Computed values

Task: estimate the DFT (PBEsol) result for the copper zirconium tin selenide Cu4ZrSnSe6 [Cm].
Answer: volume 22.7 Å³ per atom